crystal, system, theory, remark, E_act vs. separately adsorbed reactants [eV]
the reaction MoO2F2* + Si(CH3)3* → MoO2F* + SiF(CH3)3* on Mo(110), -, rev-vdW-DF2, "this method missed its lab check; a lower minimum lies just before the saddle; only an estimate, as no saddle converged; further bonds break past the saddle", 1.53
surface step HCOOH* + Cl* → HCOO* + HCl* on the (110) face of tungsten, -, r2SCAN+rVV10//rev-vdW-DF2, "the same calculation in rev-vdW-DF2 missed its lab check; a lower path, on which other bonds change too, may exist", 1.63
the reaction CCHCHCHCHCC* + O* → CCHCHCCHCC* + OH* on Ru(10-15), -, r2SCAN+rVV10//rev-vdW-DF2, "the same calculation in rev-vdW-DF2 missed its lab check; the barrier may be far too high, as the path may not begin at the reactant's lowest pose", 1.72
reaction H2* + I* → HI* + H* on Al-terminated γ-TiAl(110), -, RPBE//rev-vdW-DF2, "probably too high; only an estimate, as no saddle converged", 1.54
reaction Ir(C2H4)2(acac)* + H* → Ir(C2H4)2* + Hacac* on Ir(111), "Hacac: acetylacetone (enol), acac: acetylacetonate", r2SCAN+rVV10//rev-vdW-DF2, "the same calculation in rev-vdW-DF2 missed its lab check; only an estimate, as no saddle converged", 0.55
TiI4* + AlI2* → AlI3* + TiI3* step on the (110) surface of Al3Ti with Al termination, -, optB88-vdW//rev-vdW-DF2, "the same calculation in rev-vdW-DF2 missed its lab check; close to its periodic image, so may depend on the cell's size; further bonds break past the saddle", 0.24
the reaction Me-amd* + H2O* → HMe-amd* + OH* on Rh(111), "HMe-amd: N,N'-dimethylacetamidine, Me-amd: N,N'-dimethylacetamidinate", r2SCAN+rVV10//rev-vdW-DF2, the same calculation in rev-vdW-DF2 missed its lab check; the slab's lower magnetic state isn't used, 0.19
the reaction CH3CH(CH3)NCH* + O* → CH3CH(CH3)NC* + OH* on Ni(111), -, rev-vdW-DF2, this method missed its lab check, 1.33
the reaction NH2* + O* → NH* + OH* on Si-terminated tetragonal WSi2(112), -, RPBE//rev-vdW-DF2, the surface itself rearranges, 1.21
reaction Ni(CH2CHCH2)(Cp)* + H* → Ni(Cp)* + CH3CHCH2* on Si-terminated NiSi2(111), -, RPBE//rev-vdW-DF2, "only an estimate, as no saddle converged", 1.34
reaction Mo(N(CH3)2)* + H* → Mo* + HN(CH3)2* on Si-terminated Mo3Si(110), -, optB88-vdW//rev-vdW-DF2, "the same calculation in rev-vdW-DF2 missed its lab check; the saddle is only one stage's, and another may be higher; DFT didn't follow the whole path", 1.44
reaction between surface-bound SiI and H that leaves HI and Si adsorbed on a δ-Ni2Si(100) surface terminated by nickel (Miller indices for b < a < c), -, optB88-vdW//rev-vdW-DF2, "the same calculation in rev-vdW-DF2 missed its lab check; a bond is so stretched that an adsorbate may be little more than its pieces; a lower path, on which other bonds change too, may exist", 1.16
reaction Cu(acac)* + O* → Cu(CH3C(O)CHC(CH2)O)* + OH* on Cu(111), acac: acetylacetonate, r2SCAN+rVV10//rev-vdW-DF2, the same calculation in rev-vdW-DF2 missed its lab check, 0.59
reaction of adsorbed SiCl with adsorbed H to give adsorbed HCl and adsorbed Si on the (100) surface of CoSi terminated by both Co and Si, -, r2SCAN+rVV10//rev-vdW-DF2, the same calculation in rev-vdW-DF2 missed its lab check; the slab's lower magnetic state isn't used, 1.12
NbI_ads + H_ads -> Nb_ads + HI_ads on NbSi2(10-12) (Si-terminated), -, RPBE//rev-vdW-DF2, the top lies below the separated reactants or products, 2.41
step in which adsorbed MoF6 and adsorbed SiH3 react to give adsorbed MoF5 and adsorbed SiH3F on Si-terminated tetragonal MoSi2(112), -, rev-vdW-DF2, "this method missed its lab check; the saddle is only one stage's, and another may be higher; DFT didn't follow the whole path", 1.61